Computed values

Crystal, Symmetry, System, Method, Remark, Result
NiCuGa4, "Fmmm, no. 69", "Au atom occupying a Ni lattice site, 1 out of 4", PBEsol, -, density of states within about 0.4 eV of the Fermi level 0.403 states/eV per atom
Si11C3, "Cm, no. 8", "Sn atom occupying a Si lattice site (site 7 of 11), 1 out of 33", HSE06, doubtful: it includes the strain energy of another functional's geometry, substitution energy 1.70 eV
LaFI2, "P63/mmc, no. 194", "two-dimensional crystal, 4-layer", TASK, -, calculated smallest direct gap 3.761 eV
Ti7VSi8, Pmmm, "As substituting for Si (next to 4 Si, 7 Ti and 1 V), 1 in 16", PBEsol, -, density of states within about 0.4 eV of the Fermi level 0.645 states/eV per atom
HfSSe, "C2/m, no. 12", "two-dimensional crystal, 2-layer", r2SCAN, -, ionization potential 6.13 eV
MgFeF4, "C2/c, no. 15", -, HSE06, doubtful, calculated widest gap near the Fermi level 3.999 eV
Sr2PtNSb, "P4/mmm, no. 123", "neutral vacancy on the Sb sublattice, relative to the pure elements, supercell of 30 atoms", r2SCAN, -, formation energy 1.45 eV
Ba2Pb, "Pnma, no. 62", -, r2SCAN, -, volume 45.3 Å³/atom
Sc2GeTe, "P63/mmc, no. 194", "Sb atom occupying a Ge lattice site, 1 out of 8", LDA, doubtful: it includes the strain energy of another functional's geometry, substitution energy -0.37 eV
U2PN2, "P-3m1, no. 164", "(10-11) surface plane, 11.6 Å thick layer", LDA, doubtful, work function 2.68 eV
strontium metaantimonate (SrSb2O6), "C2/m, no. 12", -, MS2, -, formation energy -1.99 eV/atom
Ba4PtP, C2/c, "(001) surface, 9.5 Å film", r²SCAN+SOC, -, density of states within about 0.2 eV of the Fermi level 0.842 states/eV per atom
La2GaTe, "R-3m, no. 166", "(11-20) surface plane, 10.8 Å thick layer", HSE06, -, work function 2.62 eV
Sr4Ca3Zn2, "C2/m, no. 12", "(010) surface plane, 6.3 Å thick layer", PBEsol, -, density of states within about 0.2 eV of the Fermi level 1.154 states/eV per atom
calcium nitride fluoride (Ca2NF), "Fd-3m, no. 227", "(001) surface plane, 9.9 Å thick layer", HSE06, -, electron affinity 1.30 eV
BaCuSi, "P213, no. 198", "(001) surface plane, 9.8 Å thick layer", r2SCAN, -, work function 2.85 eV
Rh4Pt5, "I4/mmm, no. 139", -, r2SCAN, -, calculated band gap 0.00 eV
SrLaIr4Ge4, "P4/mmm, no. 123", -, HSE06, -, density of states within about 0.4 eV of the Fermi level 0.297 states/eV per atom
CdSn2I6, "C2/m, no. 12", "two-dimensional crystal, 1L", TASK, -, ionization potential 6.00 eV
CoNi2CuPt, "C2, no. 5", -, r2SCAN, -, density 12.15 g/cm³; mean distance to the nearest neighbour 2.517 Å; lattice constant a 4.444 Å; lattice constant b 12.78 Å; lattice constant c 4.458 Å; β of the conventional cell 110.2 °
InGaAlP3, "Cmc21, no. 36", "(110) surface plane, 11.6 Å thick layer", r²SCAN+D3(BJ), -, surface energy 0.93 J/m2
MgScRhIn3, Pmma, -, HSE06, -, density of states within about 0.4 eV of the Fermi level 0.224 states/eV per atom
NbPtSi, "Pnma, no. 62", "Zn atom occupying a Pt lattice site, 1 out of 8", r2SCAN, -, density of states within about 0.4 eV of the Fermi level 0.461 states/eV per atom
beta-germanium nitride, "P63/m, no. 176", "Te atom occupying a Ge lattice site, 1 out of 12", HSE06, -, lattice constant a 8.092 Å; lattice constant c 3.115 Å; mean distance from the doped site to its 4 nearest neighbours 2.082 Å; change in volume per atom 1.351 %
YLuNi2In4, "Amm2, no. 38", -, MACE-MPA-0 (machine-learned potential), -, formation energy -0.42 eV/atom
Sc6As2PSb2Bi, "C2/m, no. 12", -, rMS-RPBEl, doubtful: it includes the strain energy of another functional's geometry, energy of mixing from Sc6As3Sb2Bi and Sc6P3Sb2Bi in the C2/m structure 0.994 meV/atom
FePt3, "P4/mmm, no. 123", "Hf atom occupying a Fe lattice site, 1 out of 8", r²SCAN+rVV10, -, density of states within about 0.4 eV of the Fermi level 0.667 states/eV per atom; spin polarisation near the Fermi level -2.10 %; net spin moment of the cell 5.248 μB; largest spin moment on one atom 3.633 μB
Pd9AuSn2, "P4/mmm, no. 123", "neutral vacancy on the Pd sublattice (site 2 of 4), 24-site supercell", r2SCAN, -, mean outward shift of the defect site's first shell of neighbours -0.038 Å; largest shift of a host atom 0.118 Å
V2Se, "P4/nmm, no. 129", -, r²SCAN+D3(BJ), -, formation energy -0.52 eV/atom
Mg2Ga2S2Se3, P-3m1, -, r²SCAN+rVV10, -, electron effective mass 0.17 m_e
Sr2IrAuC, "P4/mmm, no. 123", "P atom occupying a C lattice site, 1 out of 6", r2SCAN, -, lattice constant a 5.545 Å; lattice constant c 3.914 Å; mean distance from the doped site to its 2 nearest neighbours 2.226 Å; change in volume per atom 4.160 %
SrRh2Sn2, P4/nmm, "(100) surface, 9.0 Å film", HSE06, -, density of states within about 0.2 eV of the Fermi level 0.456 states/eV per atom